DFT results

Formula	Case	Theory	Remark	Result
reaction Al(acac)I* → AlI* + acac* on Al/Cu-terminated θ-CuAl2(101)	acac: acetylacetonate	harmonic transition-state theory on rev-vdW-DF2	this method missed its lab check on barriers	log10 of the forward rate constant in s⁻¹ (200 °C) 1.9; log10 of the forward rate constant in s⁻¹ (300 °C) 4.2; log10 of the forward rate constant in s⁻¹ (400 °C) 5.8; log10 of the backward rate constant in s⁻¹ (300 °C, per site at unit coverages) 8.1
reaction of adsorbed BH<sub>3</sub> with adsorbed F to give adsorbed BH<sub>2</sub> and adsorbed HF on Mo(321) pre-covered with 10.8 F atoms per nm²	slab cell with a surface area of 1.11 nm²	harmonic transition-state theory on r2SCAN+rVV10//rev-vdW-DF2	the same calculation in rev-vdW-DF2 missed its lab check on clean surfaces' barriers; the layer rearranges into a higher form than its reference, and a lower one may exist	log10 of the forward rate constant in s⁻¹ (200 °C, per site at unit coverages) 1.2; log10 of the forward rate constant in s⁻¹ (300 °C, per site at unit coverages) 3.4; log10 of the forward rate constant in s⁻¹ (400 °C, per site at unit coverages) 4.9
the reaction Al(CH3)F* → Al(CH3)* + F* on Al-terminated D023-ZrAl3(110)	-	harmonic transition-state theory on r2SCAN+rVV10//rev-vdW-DF2	the same calculation in rev-vdW-DF2 missed its lab check on barriers	log10 of the forward rate constant in s⁻¹ (200 °C) 7.9; log10 of the forward rate constant in s⁻¹ (300 °C) 8.8; log10 of the forward rate constant in s⁻¹ (400 °C) 9.5; log10 of the backward rate constant in s⁻¹ (300 °C, per site at unit coverages) 9.6
splitting of surface-bound H<sub>2</sub>O into surface-bound OH and one H adatom on Ru(10-15) with C6H5C2H5 preadsorbed at an areal density of 1.8 nm⁻²	1.69 nm² cell, PhEt: ethylbenzene	harmonic transition-state theory on r2SCAN+rVV10//rev-vdW-DF2	the same calculation in rev-vdW-DF2 missed its lab check on clean surfaces' barriers	log10 of the forward rate constant in s⁻¹ (200 °C) 7.1; log10 of the forward rate constant in s⁻¹ (300 °C) 8.1; log10 of the forward rate constant in s⁻¹ (400 °C) 8.8; log10 of the backward rate constant in s⁻¹ (300 °C, per site at unit coverages) -1.0